Within transition-state theory on rev-vdW-DF2//r2SCAN+rVV10, the reaction O-H* + HfCpCl3 → O-Hf(C5H5)Cl2* + HCl (HfCpCl3 = trichloro(cyclopentadienyl)hafnium) on methyl-terminated amorphous SiO₂ with residual OH (2.8 Si-CH₃ and 1.4 OH per nm²), a model of SiOCH (1.45 nm² supercell, gas pressure 10 Pa) (remark: not checked against measurements; one patch of a glass that a learned potential made; the slab may have a lower form) is found to have a Arrhenius activation energy of desorption of the gaseous product (250 °C) of 0.21 eV and a log10 of the rate constant of desorption of the gaseous product in s⁻¹ (250 °C) of 12.8.